rev-vdW-DF2//r2SCAN+rVV10 run on amorphous InGaZnO4 (bare surface), etch step F2(g) → F (on 1 O) + F (on 2 Zn) (F2 breaking its F-F bond), 1.16 nm² surface cell (remark: not checked against measurements; one patch of a glass that a learned potential made) finished: energy change on adsorption of the intact reactant (negative if bound) = -0.16 eV
ωB97M-V//r2SCAN+rVV10 with a CCSD(T) cluster correction run on a-SiO2 with 4.1 F/nm², ligand transfer F* + AlCl3 → Cl* + AlFCl2, which hands Cl to a top Si atom (originally bonded to 3 O and 1 F), 1.45 nm² surface cell (remark: not checked against measurements; one patch of a glass that a learned potential made; the surface is metastable, as it has a lower form) finished: energy of adsorption before the reaction step (negative if bound) = -0.85 eV, reaction energy ΔE = E(separated products) − E(separated reactants) = 0.34 eV, ΔE from separated reactants to adsorbed products, prior to desorption = -0.59 eV, E_des of the gaseous product = 0.94 eV
rev-vdW-DF2//r2SCAN+rVV10 run on clean InN(0001)-(2×2) with In adatoms, reaction NH3(g) → NH2* + H* (dissociative adsorption; NH2 goes to the In rest atom and H to the In adatom) at an adatom and the nearest rest atom (bare In and bare In), 1.30 nm² surface cell (remark: not checked against measurements; its electronic state is in doubt) finished: energy of adsorption before reaction, with negative values for bound states = -1.17 eV
r2SCAN+rVV10 run on H-terminated Ge(111) (one H per surface Ge atom), etch step (*Ge)GeF3 + HCl(g) → *GeH + GeClF3(g) (HCl breaking the last Ge-Ge back bond; once the site has reacted with 2 HF), 1.25 nm² surface cell (remark: not checked against measurements) finished: energy change on adsorption of the intact reactant (negative if bound) = -0.32 eV
RPBE//r2SCAN+rVV10 run on Si(100) (2×1) surface with two H per dimer, one on each dimer atom, reaction Si-H* + Ni(acac)2 → Si-Ni(acac)* + Hacac (ligand exchange on a hydrogen-ended surface), 1.18 nm² surface cell (remark: not checked against measurements) finished: energy of adsorption before reaction, with negative values for bound states = 0.45 eV, net reaction energy including product desorption, from separated reactants to separated products = 1.01 eV, energy of the adsorbed products relative to the separated reactants, before desorption = 1.23 eV, product desorption energy = -0.22 eV
rev-vdW-DF2//r2SCAN+rVV10 run on hydroxylated α-Al2O3(0001), with 15.3 bridging OH per nm², reaction O-AlMe(OiPr)* + O3 → O-AlMe(OCMe2-OOOH)* (oxidant's insertion; following O-H* + AlMe2(OiPr) → O-AlMe(OiPr)* + CH4; the grafted Al is bonded to one O and one OH of the surface), 1.37 nm² cell (remark: not checked against measurements; an electron probably moves on adsorption; its electronic state is in doubt; the surface has already gained unpaired spins) finished: energy of adsorption before reaction, with negative values for bound states = -0.89 eV
r2SCAN+rVV10 run on bare (10-10)-oriented wurtzite ZnO substrate, reaction Si2Cl6 → SiCl3* + SiCl3* (dissociative adsorption; SiCl3 = trichlorosilyl), 1.34 nm² surface cell (remark: not checked against measurements) finished: energy of adsorption before reaction, with negative values for bound states = -2.27 eV, energy of the product relative to the separated reactants = -2.98 eV
r2SCAN+rVV10 run on non-crystalline Si3N4 with areal densities of 4.3 fluorine atoms/nm² and 4.3 NH groups/nm², etch step (*N)3SiF + FNO(g) → (*N)2SiF2 + *N(NO) (FNO breaking the Si-N back bond), 1.16 nm² slab cell, reaction at the Si with starting bonds of 1.58 Å to F and 1.73, 1.77 and 1.80 Å to N, of which the 1.77 Å one is cleaved (remark: not checked against measurements; one patch of a glass that a learned potential made; one site of one small amorphous model; the surface is metastable, as it has a lower form) finished: energy change on adsorption of the intact reactant (negative if bound) = -0.48 eV, energy of reaction from isolated reactants to product at the most favorable site sampled = -1.62 eV
rev-vdW-DF2//r2SCAN+rVV10 run on monoclinic ZrO2(-111), hydroxylated with 2.3 nm⁻² terminal OH, 2.3 nm⁻² bridging OH and 2.3 nm⁻² H2O, reaction O-H* + SiH(NMe2)3 → O-SiH(NMe2)2* + HNMe2 (first ligand exchange), 1.33 nm² surface cell (remark: not checked against measurements) finished: energy of adsorption before reaction, with negative values for bound states = -0.71 eV, net reaction energy including product desorption, from separated reactants to separated products = -0.94 eV, overall reaction energy at the best site found, separated reactants to separated products = -1.16 eV, energy of the adsorbed products relative to the separated reactants, before desorption = -1.38 eV, product desorption energy = 0.44 eV
HSE06-D3(BJ)//r2SCAN+rVV10 run on 3C-SiC(001)-2×1, otherwise covered with H, reaction H(g) + SiH2Cl* → SiH2* + HCl(g) (abstraction by a radical) at a surface Si atom, next to an H-covered Si atom, in-plane cell area 1.52 nm² (remark: not checked against measurements) finished: energy of adsorption before reaction, with negative values for bound states = -0.04 eV, net reaction energy including product desorption, from separated reactants to separated products = 0.11 eV, energy of the adsorbed products relative to the separated reactants, before desorption = -0.06 eV, product desorption energy = 0.17 eV
ωB97M-V//r2SCAN+rVV10 run on bixbyite Y2O3(111) with a bridging hydroxyl coverage of 3.1 OH/nm², reaction O-Y(C5H5)2* + H2O → O-Y(C5H5)(OH)* + CpH (co-reactant's ligand exchange; following O-H* + YCp3 → O-Y(C5H5)2* + CpH; the grafted Y is bonded to one O and one OH of the surface), 1.94 nm² surface cell (remark: not checked against measurements) finished: energy of adsorption before reaction, with negative values for bound states = -1.05 eV, net reaction energy including product desorption, from separated reactants to separated products = 0.24 eV, overall reaction energy at the best site found, separated reactants to separated products = -0.22 eV, energy of the adsorbed products relative to the separated reactants, before desorption = -0.36 eV, product desorption energy = 0.60 eV
ωB97M-V//r2SCAN+rVV10 run on otherwise hydrogen-terminated diamond(110), reaction H(g) + F* → HF(g) (abstraction by a radical) at a surface C atom, next to an H-covered C atom, in-plane cell area 1.07 nm² (remark: not checked against measurements) finished: energy of adsorption before reaction, with negative values for bound states = 0.02 eV, net reaction energy including product desorption, from separated reactants to separated products = -1.02 eV, energy of the adsorbed products relative to the separated reactants, before desorption = -1.07 eV, product desorption energy = 0.05 eV
RPBE//r2SCAN+rVV10 run on m-HfO2(-111) surface, adsorbate-free, reaction H2O → OH* + H* (dissociative adsorption), 1.31 nm² supercell (remark: not checked against measurements) finished: energy change on reactant adsorption (adsorbed minus separated) = -0.68 eV, energy of reaction from isolated reactants to product = -0.76 eV, reaction energy referenced to the separated reactants, for the most favourable site found = -0.83 eV
RPBE//r2SCAN+rVV10 run on H-covered AlN(000-1), reaction NH2(g) + H* → NH3(g) (abstraction by a radical) at a surface N atom, H on 75% of the outermost-layer atoms, 1.00 nm² cell (remark: not checked against measurements) finished: energy change on reactant adsorption (adsorbed minus separated) = -0.18 eV, reaction energy after byproduct desorption, relative to the separated reactants = -0.22 eV, reaction energy ΔEr before product desorption, referenced to the separated reactants = -0.34 eV, gaseous product desorption energy = 0.12 eV
ωB97M-V//r2SCAN+rVV10 run on bare GaP(110), etch step *PH + HF(g) → F (on 1 Ga) + *PH-H (HF splitting its H-F bond; once the site has reacted with 1 HF), 1.25 nm² cell (remark: not checked against measurements) finished: energy of adsorption before the reaction step (negative if bound) = -1.00 eV, E(product) − E(separated reactants) = 0.03 eV
HSE06-D3(BJ)//r2SCAN+rVV10 run on β-ZrF4(-111), ligand transfer F* + Hhfac → hfac* + HF, which hands hfac to a top Zr atom (originally bonded to 6 F), 1.80 nm² cell (remark: not checked against measurements) finished: energy of adsorption before the reaction step (negative if bound) = -0.88 eV, reaction energy ΔE = E(separated products) − E(separated reactants) = -0.17 eV, ΔE from separated reactants to adsorbed products, prior to desorption = -0.08 eV, E_des of the gaseous product = -0.09 eV